First-principles data

## NiRh₂ (Pnma)
r²SCAN results
heat of formation: 0.0 eV atom⁻¹

## RbTbSe₂ (R3̄m)
HSE results
remark: 4f levels left out
calculated VBM–CBM gap: 2.7 eV